Compound; Space group; Case; Functional; Bulk modulus [GPa]
Y3Fe; Pnma; spin-restricted; DFT-r2SCAN; 56
Mg3Al2Se6; R-3m; -; DFT-r2SCAN; 31
NaReO4; P21/c; -; r2SCAN+rVV10; 19
Li4Ni3Mn3W2O16; Cm; -; r2SCAN+U; 132
BaRuO4; I41/a; -; DFT-r2SCAN; 64
Zr2NiP; P21/m; -; DFT-r2SCAN; 162
MnRu3; P63/mmc; spin-restricted; DFT-r2SCAN; 330
BaFe2H6; P6/mmm; -; DFT-r2SCAN; 63
GeV2O6; P42/mnm; -; r2SCAN+U; 262
Fe4Co8GaSi3; R-3m; -; DFT-r2SCAN; 228
pseudobrookite-type CoTi2O5; -; -; r2SCAN+U; 188
Pb2PtO4; Pbam; -; r2SCAN+rVV10; 51
BaAu5; P6/mmm; -; DFT-r2SCAN; 92
TlScS2; P63/mmc; -; DFT-r2SCAN; 56
CsSbO2; C2/c; -; DFT-r2SCAN; 24
AlB2-type YB2; P6/mmm; -; DFT-PBEsol; 173